{"compound": "amorphous 5:1:3 indium-gallium-zinc oxide", "system": "Zn atom (bonded to 4 O; 3.95 Å from the defect) at an O vacancy (charge +2; the missing O was bonded to 4 In; nearest metals In at 2.2 Å, In at 2.4 Å, In at 2.4 Å, In at 2.4 Å and Zn at 3.6 Å)", "method": "r2SCAN", "remark": "not checked against measurements; a learned potential made the glass; without the cell's charged background, about 0.2 eV higher per unit of positive charge; with the core hole its sign may differ", "initial-state ΔBE(Zn 1s) vs. the Zn mean in the defect-free film [eV]": 0.28, "change in the atom's initial-state Zn 1s binding energy on introducing the defect [eV]": 0.30}
{"compound": "a-SiO₂ slab with 4.1 surface OH per nm²", "system": "reaction O-H* + RuCp2 → O-Ru(C5H5)* + CpH (RuCp2 = bis(cyclopentadienyl)ruthenium) at a full inhibitor layer of acetic acid (bound by AcOH + OH* → C2H3O2* + H2O; 3.4 per nm²), cell footprint 1.45 nm²", "method": "HSE06-D3(BJ)//r2SCAN+rVV10", "remark": "not checked against measurements; an unconfirmed saddle; one patch of a glass that a learned potential made; the slab has a lower form", "transition-state energy referenced to the reactants at infinite separation [eV]": 2.88, "activation energy from the adsorbed state [eV]": 3.57, "change in transition-state energy on inhibition, inhibited minus uninhibited, most favourable site on each surface [eV]": 2.10}
{"compound": "Si(OEt)4 adsorbed on amorphous Al2O3 with 7.2 OH per nm²", "system": "molecular adsorption, coverage 0.45 nm⁻²", "method": "RPBE-D3//r2SCAN+rVV10", "remark": "not checked against measurements; one small patch, and a learned potential made the glass; the surface is metastable, as it has a lower form", "adsorption energy E_ads (negative = exothermic) [eV]": -1.44}
{"compound": "substitutional La on the Zr site with a paired O vacancy at the 180° domain boundary on the (100) plane in polar Pca2₁ ZrO₂", "system": "for a complex in the +1 charge state at (0, 0, 0) and (0.25, -0.25, 0.25) of the nonpolar parent cell, one per 51 Å² of wall, 3-fold oxygen site, tetragonal distortion unreversed, polar layers in registry", "method": "PBEsol on r2SCAN+rVV10 geometries", "remark": "not checked against measurements; the defect changes its form as the wall passes; the defect's form is only metastable; uncorrected for its images' field, which can attract the wall", "magnitude of ΔE between the domains on either side of the wall [eV]": 0.399}